Al$_2$GeSe (P$\bar{4}$m2) by r2SCAN+rVV10 → density ρ 3.63 g/cc, formation energy with respect to competing phases 32 meV atom⁻¹, atomization energy per atom 3.97 eV atom⁻¹
UGeTe$_4$ (Cmc2$_1$) by r2SCAN+rVV10 → density ρ 7.03 g/cc, formation energy with respect to competing phases 32 meV atom⁻¹, atomization energy per atom 3.88 eV atom⁻¹
TlCdHfF$_7$ (Cmcm) by r²SCAN → density ρ 6.53 g/cc, formation energy with respect to competing phases -1 meV atom⁻¹, atomization energy per atom 4.78 eV atom⁻¹
Hf$_7$As$_4$ (C2/m) by OFR2 → density ρ 12.41 g/cc
Cu$_2$ZnGeSe$_2$S$_2$ (Pmn2$_1$) by r²SCAN → density ρ 5.03 g/cc, formation energy with respect to competing phases 7 meV atom⁻¹, atomization energy per atom 3.50 eV atom⁻¹
AgCu$_3$In$_4$Se$_8$ (P1) by r2SCAN+rVV10 → density ρ 5.77 g/cc, formation energy with respect to competing phases 3 meV atom⁻¹, atomization energy per atom 3.51 eV atom⁻¹
La$_2$Ru$_2$Sn (P4/mbm) by r²SCAN → density ρ 8.51 g/cc, formation energy with respect to competing phases 122 meV atom⁻¹, atomization energy per atom 5.13 eV atom⁻¹, electronic DOS g(E$_F$) 0.62 per eV per atom
HfNb$_2$C$_3$ (Immm) by r²SCAN → density ρ 9.54 g/cc, formation energy with respect to competing phases 6 meV atom⁻¹, atomization energy per atom 7.81 eV atom⁻¹, electronic DOS g(E$_F$) 0.29 per eV per atom
SiTeS (P21/c) by r2SCAN+rVV10 → density ρ 3.57 g/cc, formation energy with respect to competing phases 28 meV atom⁻¹, atomization energy per atom 3.86 eV atom⁻¹
Mg$_6$CdZnO$_8$ (P4/mmm) by r²SCAN → density ρ 4.69 g/cc, formation energy with respect to competing phases 79 meV atom⁻¹, atomization energy per atom 4.73 eV atom⁻¹
Ba$_8$Sr$_7$WO$_4$(O$_2$)$_{14}$ (P1) by r²SCAN → density ρ 5.14 g/cc, formation energy with respect to competing phases 138 meV atom⁻¹, atomization energy per atom 4.72 eV atom⁻¹
strontium tetraborate (Pmn2$_1$) by r²SCAN → density ρ 4.01 g/cc, formation energy with respect to competing phases -24 meV atom⁻¹, atomization energy per atom 6.69 eV atom⁻¹; vs expt.: density 4 g/cm³
NaAg$_2$CuTe$_2$ (R3m) by r²SCAN → density ρ 6.36 g/cc, formation energy with respect to competing phases 63 meV atom⁻¹, atomization energy per atom 2.85 eV atom⁻¹, electronic DOS g(E$_F$) 0.01 per eV per atom
Hf$_{15}$Ti$_{16}$FeAl$_{16}$ (P$\bar{3}$m1), non-spin-polarized by r²SCAN → density ρ 7.63 g/cc, atomization energy per atom 5.15 eV atom⁻¹, electronic DOS g(E$_F$) 0.851 per eV per atom
BiSb3S6 (P21/m) by r2SCAN+rVV10 → density ρ 5.10 g/cc, formation energy with respect to competing phases 22 meV atom⁻¹, atomization energy per atom 3.27 eV atom⁻¹
Cs24Pr8GaSb15O48 (P3m1) by r²SCAN → density ρ 5.17 g/cc, formation energy with respect to competing phases 10 meV atom⁻¹